Task: estimate the WC result for Ti2TaVSi8 (space group C222).
Answer: computed band gap 0.00 eV

Task: estimate the PBE+D3 result for a Ba_Sr center (next to 5 P and 1 Sn) in BiSn2Sr4SbP4 (space group Fmm2, #42) (1 out of 8) (remark: doubtful: it includes the strain energy of another functional's geometry).
Answer: substitution energy 0.16 eV

Task: estimate the PBE+D4 result for a Vac_Al (q = 0) center (6-fold site) in θ-aluminum(III) oxide (30-site supercell).
Answer: computed max. energy gap near EF 4.601 eV and computed gap between the highest occupied and lowest unoccupied levels 0.000 eV
In the lab, undoped Al2O3 (θ, C2/m) shows a band gap of 7.4 eV.

Q: What does PBEsol give for a Cd_Al center (next to 6 Al, 2 Ir and 6 Pt) in Al4NiPt2Ir (space group Pmm2, #25) (dopant: Cd, 25%)?
A: The density of electronic states g(E) within roughly 0.4 eV on either side of the Fermi level is 0.349 states/eV per atom.

Q: What does PBEsol give for a Nb_Al (q = 0) center in AlNb3C2 (space group P63/mmc, #194) (48-site supercell)?
A: The avg. 1NN radial relaxation around the defect (+ outward, − inward) is 0.017 angstrom and the largest host-atom relaxation distance is 0.066 angstrom.

Task: estimate the r²SCAN result for Al2In3As2Sb3 (100) (space group Imm2, #44) (4.4 Å thick) (remark: doubtful: it includes the strain energy of another functional's geometry).
Answer: E_surf 0.46 J m-2

Q: What does r²SCAN give for a Li_Mg center in MgCNi3 (space group Pm-3m, #221) (dopant: Li, 25%) (remark: doubtful)?
A: The density of electronic states g(E) within roughly 0.4 eV on either side of the Fermi level is 0.650 states/eV per atom.

Task: estimate the PBE result for the (11-20) surface of NbAl (space group P-6m2) (10.3 Å film).
Answer: nearest-neighbor distance averaged over all atoms 2.773 angstrom, slab thickness between the outermost nuclei 8.489 angstrom and smallest interatomic separation 2.702 angstrom

Q: What does PBE give for a Vac_Ir (q = 0) center in hcp iridium (space group P63/mmc, #194) (36 atoms per supercell, pure elements as reference)?
A: The formation energy is 1.18 eV.
In experiments on Ir (Fm-3m), the vacancy formation energy is 1.97 eV.

Task: estimate the PBE result for Ge substituting for Sn (3-fold site) in MgAu2PbSn2 (space group R3m) (25% Ge).
Answer: density of electronic states g(E) within roughly 0.4 eV on either side of the Fermi level 0.376 states/eV per atom

Task: estimate the PBEsol result for a (100) slab of titanium(II) selenide (TiSe) (space group Pnma, #62) (9.6 Å thick) (remark: doubtful: the cells may differ in a second way, such as a distortion that only some of them made, so their differences needn't come from the stated change).
Answer: nearest-neighbor distance averaged over all atoms 2.490 angstrom, slab thickness between the outermost nuclei 9.817 angstrom and smallest interatomic separation 2.452 angstrom

Task: estimate the r²SCAN result for a neutral H interstitial in In3Cu5O4 (space group P2) (24-atom cell).
Answer: density of electronic states g(E) within roughly 0.4 eV on either side of the Fermi level 0.125 states/eV per atom

Task: estimate the PBEsol result for a (100) film of HfTiO4 (about 12 Å thick (on the ordered crystal's own axes), with Se for the outermost O).
Answer: computed minimum vertical band gap 1.321 eV

Q: What does PBEsol+U give for Fe4MgLiO8 (space group F-43m, #216) (remark: not the ground state)?
A: The computed band gap is 0.00 eV.

Task: estimate the PBEsol result for zinc-blende cadmium(II) selenide (110) (8.6 Å thick).
Answer: IP 5.72 eV
Measurements on CdSe (wurtzite, P63mc) find an ionisation energy of 6.62 eV ((110) face, photothreshold).

Q: What does PBE give for a Va_N (q = 0) center (next to 4 V and 2 W) in W2VN3 (space group Amm2, #38) (30 atoms per supercell, pure elements as reference)?
A: The formation energy is 1.60 eV.